[r2SCAN ΔSCF on r2SCAN+rVV10 geometries] silanol-terminated SiO2 (α-cristobalite, (101) face) with 4.9 single ≡Si–OH sites per nm², C atom (in C9H17HfN2; bonded to H, 2 C and Hf; one of 5 alike) of the adsorbed product of the step O-H* + HfCp(NMe2)3 → O-Hf(C5H5)(NMe2)2* + HNMe2, at a coverage of 0.61/nm² (remark: not checked against measurements; the product may have lower forms): C 1s chemical shift ΔE_b against C with H, 2 C and Hf neighbours in HfCp(NMe2)3 vapour = 0.35 eV, initial-state part of the C 1s shift (relative to C bonded to H, 2 C and Hf in gaseous HfCp(NMe2)3) = 0.83 eV, final-state (screening) part of the C 1s shift (relative to C bonded to H, 2 C and Hf in gaseous HfCp(NMe2)3) = -0.48 eV
[PBEsol ΔSCF on r2SCAN geometries] monoclinic HfO2 (P2_1/c), C–N defect pair (C_O–N_O), charge +1, on the O site with 3 Hf at 2.04 to 2.14 Å, atom: C with 1 N at 1.30 Å and 4 Hf at 2.31 to 2.84 Å, part of the defect (remark: such values missed their lab check): C 1s BE shift referenced to the C_i defect with charge +4 = -7.31 eV
[PBEsol ΔSCF on r2SCAN+rVV10 geometries] pristine Ir(111), C atom (in C5H5Ru; bonded to H, 2 C and Ru; one of 5 alike) of the adsorbed product of the step RuCp2 → Ru(C5H5)* + C5H5*, at a coverage of 0.98/nm² (remark: not checked against measurements; the product may have lower forms): chemical shift of the carbon 1s binding energy relative to C with one H, 2 C and one Ru as neighbours in ruthenocene vapour, with the surface's pre-adsorption work function added = 0.02 eV
[RPBE ΔSCF on r2SCAN+rVV10 geometries] O-covered Mo(110) (0.50 ML, threefold sites, 2×1), C atom (in C4H10Al; bonded to 3 H and C; one of 2 alike) of reacted AlEt3 (split into C4H10Al (on O) and C2H5 (on Mo)), at a coverage of 0.89/nm² (remark: not checked against measurements; other products may be lower): core-level C 1s binding-energy shift (relative to C bonded to 3 H and C in gaseous AlEt3, after adding the adsorbate-free surface's work function) = -1.11 eV
[PBEsol ΔSCF on r2SCAN+rVV10 geometries] β-Si3N4(0001) with 6.0 NH2 and 6.0 NH per nm², C atom (in C2H7NSi; bonded to 3 H and N; one of 2 alike) of the adsorbed product of the step N-H* + N-SiH(NMe2)2* → (N)2SiH(NMe2)* + HNMe2 (earlier: SiH(NMe2)3 binds at N-H and loses NMe2 as HNMe2), coverage 0.67 per nm² (remark: not checked against measurements; the product may have lower forms): ΔE_B(C 1s) relative to gas-phase 3DMAS (C bound to 3 H and N) = -1.19 eV
[PBEsol ΔSCF on r2SCAN+rVV10 geometries] hydroxylated α-Al2O3(0001) surface with 15.3 bridging OH groups per nm², C atom (in C4H10Ga; bonded to 3 H and C; one of 2 alike) of the adsorbed product of the step O-H* + GaEt3 → O-GaEt2* + C2H6, at a coverage of 0.73/nm² (remark: not checked against measurements; the product may have lower forms): C 1s CLS (zero at C attached to 3 H and C in gas-phase Et3Ga) = -1.60 eV
[r2SCAN ΔSCF on r2SCAN+rVV10 geometries] pristine Rh(111), C atom (in C2H5Zn; bonded to 3 H and C) of reacted ZnEt2 (split into C2H5Zn (on Rh) and C2H5 (on Rh)), at a coverage of 1.01/nm² (remark: not checked against measurements; other products may be lower; the hole is probably overscreened in this small cell; a charge-transfer final state, so the main line may lie higher): C 1s core-electron binding energy shift (ΔCEBE) from C bonded to 3 H and C in an isolated ZnEt2 molecule, with the adsorbate-free slab's work function added = -0.94 eV, final-state (screening) part of the C 1s shift (relative to C bonded to 3 H and C in gaseous ZnEt2, after adding the adsorbate-free surface's work function) = -1.65 eV
[PBEsol ΔSCF on HSE06 geometries] polar-face SiO2/4H-SiC interface model 3, C atom (bonded to 4 Si at 1.82 to 1.87 Å; 2.6 Å from the defect's centre; 1.5 Å into the 4H-SiC from the interface at the Si face (0001) of 4H-SiC) at a C dangling bond (backed by three Si, a C adatom on the hollow site) (charge 0; spin moment 1 μB; 0.4 Å into the amorphous SiO2 from the interface at the Si face (0001) of 4H-SiC) in a stack (remark: atoms' shifts narrowly missed their lab check; one small model of the interface; the mean of any spin-split line): C 1s core-level shift relative to the same atom in the defect-free structure = 0.05 eV